(010) titanium monosilicide surface (Cmcm, no. 63), film thickness 14.0 Å by PBEsol → surface energy 2.17 J/m²
Pd-Ni-Zn compound Pd2Ni2Zn3 (R-3m, no. 166), (001) facet, film thickness 12.0 Å by MACE-MPA-0 (machine-learned potential) → surface energy 1.56 J/m²